First-principles data

tetragonal AgCuGa₂Se₄ in I4̄ by r2SCAN => highest lattice vibrational frequency 264 cm^-1, highest zone-centre LO frequency 264 cm^-1, DOS-weighted average phonon frequency ωav 146 cm^-1, first-moment Debye temperature 280 K, largest gap in the phonon spectrum 20 cm^-1, ZPVE 27.1 meV/atom
tetragonal As₄Ba₄Hf in P4₂/nmc, calculated at 300 K by r2SCAN+rVV10 => 50% thermal conductivity accumulation frequency at 100 nm grain size 34 cm^-1, 90% thermal conductivity accumulation frequency at 100 nm grain size 81 cm^-1
orthorhombic Br₃KMn in Pnma by r2SCAN+U+rVV10 and PBEsol+U => position of the strongest infrared absorption band 128 cm^-1, integrated IR intensity (strongest peak) 187 km/mol, total integrated IR intensity 564 km/mol, highest infrared-active longitudinal optical mode frequency 229 cm^-1
K2SrCr2O8 in R-3m by HSE06 => high-frequency dielectric constant 2.97, refractive index 1.72, Δn 0.069, R (below Eg) 0.070, electronic polarizability αe 18.3 Å³ per formula unit
Zr2O(AsO4)2 in Cmce, at 300 K by r2SCAN => cutoff frequency for 50% of the phonon heat transport 73 cm^-1, cutoff frequency for 90% of the phonon heat transport 247 cm^-1
monoclinic MgNaO₆WY in P2₁, hole carriers by r2SCAN with spin–orbit coupling (remark: The holes are so heavy that they may hop rather than move in bands, which the calculation assumes) => thermoelectric power (TEP) at 900 K with doping of 1e+18 per cubic centimetre 874 uV/K, thermoelectric power (TEP) at 900 K with doping of 1e+19 per cubic centimetre 676 uV/K, thermoelectric power (TEP) at 900 K with doping of 1e+20 per cubic centimetre 477 uV/K, thermoelectric power (TEP) at 900 K with doping of 1e+21 per cubic centimetre 279 uV/K
monoclinic CoO₆RuSr₂ in C2/m, calculated at 600 K by r2SCAN+U => a-axis lattice thermal conductivity 2.0 W/mK, lattice thermal conductivity along the b axis 2.4 W/mK, κph ∥ c 2.4 W/mK
orthorhombic As₃Ga₅Se₃ in Pmm2 by r2SCAN+rVV10 (remark: without LO-TO splitting) => highest-frequency Γ mode without LO–TO splitting 288 cm^-1